{"formula": "Rb2Ga2Se3S", "sg": "P1", "xc": "PET-MAD-S 1.6 (machine-learned potential)", "enthalpy of formation [eV/atom]": -1.16}
{"formula": "NaAcPb₂SeS₃", "sg": "Imm2", "xc": "SevenNet-l3i5 (machine-learned potential)", "enthalpy of formation [eV/atom]": -1.16}
{"formula": "Mg₅BeNiO₈", "sg": "Immm", "xc": "DFT-HSE06", "enthalpy of formation [eV/atom]": -2.31}
{"formula": "Cu5O8", "sg": "F-43m", "xc": "MACE-MPA-0 (machine-learned potential)", "enthalpy of formation [eV/atom]": -0.46}
{"formula": "Ba₂Ag₂Sn", "sg": "C2/c", "xc": "DFT-PBEsol", "enthalpy of formation [eV/atom]": -0.46}
{"formula": "MgY₂F₈", "sg": "C2/m", "xc": "r2SCAN+D3(BJ)+SOC", "remark": "doubtful: it includes the strain energy of another functional's geometry", "enthalpy of formation [eV/atom]": -4.29}
{"formula": "ordered HgS₀.₄Te₀.₆", "sg": "I-4m2", "xc": "PET-OMAD-S+D3(BJ) (machine-learned potential)", "enthalpy of formation [eV/atom]": -0.10}
{"formula": "RbNaTlBi", "sg": "R3m", "xc": "SCAN", "remark": "doubtful: it includes the strain energy of another functional's geometry", "enthalpy of formation [eV/atom]": -0.37}
{"formula": "BaCaZn", "sg": "C2/m", "xc": "DFT-PBEsol", "enthalpy of formation [eV/atom]": -0.09}
{"formula": "InGa5Te3Se3", "sg": "Cm", "xc": "MS-PBEl", "remark": "doubtful: it includes the strain energy of another functional's geometry", "enthalpy of formation [eV/atom]": -0.42}
{"formula": "Sb6Se2Te7", "sg": "Cm", "xc": "SevenNet-0+D3(BJ) (machine-learned potential)", "enthalpy of formation [eV/atom]": -0.19}
{"formula": "Sr₂AuAsO₆", "sg": "C2/m", "xc": "DFT-PBEsol", "enthalpy of formation [eV/atom]": -1.75}